DFT results

SnGeO4 (space group Pmmm), +3% uniaxial strain along [100]; r2SCAN meta-GGA; lowest ω_opt(Γ) (< 0 if imaginary) 96.97 cm-1
InY3N (space group Pm-3m, No. 221), on the lattice of Sc3InN; MACE-MPA-0 (machine-learned potential); lowest ω_opt(Γ) (< 0 if imaginary) 146.8 cm-1
SnCuHf (space group P6_3mc, No. 186); DFT (PBEsol); lowest ω_opt(Γ) (< 0 if imaginary) 91.80 cm-1
Ga5N4Sb (space group Cm, No. 8); MACE-MPA-0 (machine-learned potential); lowest ω_opt(Γ) (< 0 if imaginary) 67.76 cm-1
In4N2PAs (space group Pm, No. 6), +4.5% shear strain between [010] and [001]; HSE06 hybrid DFT; lowest ω_opt(Γ) (< 0 if imaginary) 43.82 cm-1
Ag3Pd4 (space group I4/mmm, No. 139); DFT (PBEsol); lowest ω_opt(Γ) (< 0 if imaginary) 54.31 cm-1
WMoSc2Mg2O8 (space group C2/m, No. 12), -1.5% uniaxial strain along [010]; HSE06 hybrid DFT (remark: not the ground state); lowest ω_opt(Γ) (< 0 if imaginary) -210.3 cm-1
CrB-type NiB, +1.5% shear strain between [010] and [100]; DFT (PBEsol); lowest ω_opt(Γ) (< 0 if imaginary) 207.7 cm-1
InPd3 (space group Pm-3m, No. 221), +1% uniaxial strain along [001]; PET-OMAD-S (machine-learned potential); lowest ω_opt(Γ) (< 0 if imaginary) 117.4 cm-1
AgCdYCa (space group F-43m, No. 216); HSE06 hybrid DFT; lowest ω_opt(Γ) (< 0 if imaginary) 61.18 cm-1
Rh2MgCaGe2 (space group P-3m1, No. 164); PET-OMat-S (machine-learned potential); lowest ω_opt(Γ) (< 0 if imaginary) 106.5 cm-1
GaSnNaF6 (space group P3, No. 143), on the lattice of InSnGaF6; rVV10; lowest ω_opt(Γ) (< 0 if imaginary) 81.31 cm-1